{"formula": "cubic diamond (carbon)", "case": "substitutional magnesium next to substitutional nitrogen, charge +1, spin 1, about C3v symmetry, nucleus: C with 4 C at 1.52 to 1.55 Å, 2.31 Å from the atom with the most spin, mean of 3 alike", "xc": "hybrid DFT (HSE06)", "smallest-magnitude principal component of the carbon-13 HFC tensor [MHz]": 10.0, "A(¹³C) principal value (second largest in magnitude) [MHz]": 10.1, "A(¹³C) principal value (largest in magnitude) [MHz]": 17.6, "core contribution to A_iso(¹³C) [MHz]": -2.40}
{"formula": "4H-silicon carbide", "case": "aluminum-on-silicon substitution next to a magnesium-on-silicon substitution, 4H polytype, charge 0, spin 3/2, on the hexagonal site of Si and the quasi-cubic site of Si, about Cs symmetry, nucleus: C with 3 Si at 1.85 Å and 1 Al at 1.99 Å, 3.03 Å from the atom with the most spin", "xc": "hybrid DFT (HSE06)", "smallest-magnitude principal component of the carbon-13 HFC tensor [MHz]": 3.08, "A(¹³C) principal value (second largest in magnitude) [MHz]": 3.25, "A(¹³C) principal value (largest in magnitude) [MHz]": 10.6, "core contribution to A_iso(¹³C) [MHz]": -2.72}